low-density non-crystalline InGaZnO4 (mass density 4.75 g/cm³), Zn atom (bonded to 4 O; 3.72 Å from the defect) at interstitial H (charge -1; as H on metal; nearest metals In at 1.9 Å, In at 1.9 Å, Ga at 3.2 Å, Ga at 3.2 Å and Zn at 3.3 Å) by r²SCAN (remark: not checked against measurements; a learned potential made the glass; usually not the lowest form at this charge; includes a lasting rearrangement of the glass; without the cell's charged background, about 0.2 eV higher per unit of positive charge; with the core hole its sign may differ) -> Zn 1s binding energy shift without final-state effects, relative to the Zn average in the defect-free film -0.09 eV, initial-state chemical shift of the Zn 1s XPS binding energy from the same atom's defect-free value -0.53 eV